Sb₃Te₂S in P3̄m1; r²SCAN with spin-orbit coupling; E_inv (r2SCAN, negative for inverted bands) -0.33 eV
Lu2MoO6 in C2/c; r²SCANh; formation energy per atom -3.16 eV/atom